Crystal, Symmetry, Functional, Remark, Formation enthalpy [eV per atom], observed
ScSeS, P-1, r2SCAN-L, doubtful: it includes the strain energy of another functional's geometry, -1.65, -
RuPtNi2Al4, P4mm, r2SCAN, -, -0.80, -
Cr3Si-type Ta3Si, -, PBEsol, -, -0.31, Ta3Si (P42/n): formation enthalpy -37 kcal/mol (298 K)
TlTaSe3, Pnma, HSE06, -, -0.74, -
ZrSc2N3, Immm, HSE06, doubtful: it includes the strain energy of another functional's geometry, -2.05, -
Al2S2Se, C2/m, rev-vdW-DF2, -, -1.07, -
Ca3IrIn3Ge2, P-62m, SCAN+rVV10, doubtful: it includes the strain energy of another functional's geometry, -0.64, -
NiScMg, P-62m, optPBE-vdW, -, -0.31, -
Al3Ga2BSb5As, Cm, PBEsol, -, 0.00, -
Ga2Au2Sb, P63/mmc, PET-OMat-S (machine-learned potential), -, -0.17, -
RbCdIrCl6, P312, LDA, doubtful: it includes the strain energy of another functional's geometry, -1.25, -
ordered Hf0.5Zr0.5W2, F-43m, r2SCAN, -, -0.15, -
IrP2, P21/c, PET-OMAD-S (machine-learned potential), -, -0.79, -
KNa2YBrCl5, P1, r2SCAN, -, -2.31, -
AlInPSb, P3m1, r2SCAN, -, -0.33, -
Ta4C2Se3S, Pm, HSE06+D3(BJ), -, -0.99, -
Al5InSe5S, Cm, r2SCAN-L, doubtful: it includes the strain energy of another functional's geometry, -0.81, -
ZrP2O6F2, P-3m1, SevenNet-l3i5+D3(BJ) (machine-learned potential), -, -2.74, -
Cu4Au4In, Cm, r2SCAN-L, doubtful: it includes the strain energy of another functional's geometry, -0.01, -
MoKCs2Br3Cl3, Fmm2, optPBE-vdW, -, -1.71, -
PtZrSe2Te2, Cm, r2SCAN+D3(BJ), -, -0.83, -
Rh9TaPu2, P-3m1, PBEsol, "doubtful: a missing or small moment may come from starting with too little spin, or none", -0.34, -
Sn2InPdBa, I4mm, PBEsol, -, -0.66, -
SnSr2O4, P42/ncm, PBEsol, -, -2.51, -